Calculated properties

1. a-O₆₆.₆₇Ti₃₃.₃₃, aluminum interstitial, average over defect sites, EF − E_VBM = 0 eV, fcc Al reference: DFT (r2SCAN) (remark: the same calculation in HSE06 failed its lab check; a learned potential made the glass) formation energy for q = +3 -10.41 eV, formation energy for q = +2 -7.66 eV, formation energy for q = +1 -4.81 eV
2. a-O₆₆.₆₇Sn₃₃.₃₃, fluorine-for-oxygen substitution, avg. over sites, EF = 0 at the VBM, F₂ and O₂ molecule references: DFT (r2SCAN) (remark: the same calculation in HSE06 failed its lab check; a learned potential made the glass) formation energy for q = +1 -2.59 eV
3. amorphous InGaZnO4, Ir on Ga's site, mean over sites, Fermi level at the valence band's top, against fcc Ir and α-Ga: DFT (r2SCAN) (remark: the same calculation in HSE06 failed its lab check; a learned potential made the glass) formation energy for q = +2 2.61 eV, formation energy for q = +1 3.19 eV, formation energy for q = 0 4.55 eV, formation energy for q = -1 7.06 eV, formation energy for q = -2 9.35 eV
4. a-O₆₆.₆₇Hf₃₃.₃₃, cerium-for-hafnium substitution, site-averaged, EF at VBM, μ from fcc Ce and hcp Hf: DFT (r2SCAN) (remark: the same calculation in HSE06 failed its lab check; a learned potential made the glass) formation energy for q = +1 0.76 eV, formation energy for q = 0 0.97 eV, formation energy for q = -1 3.80 eV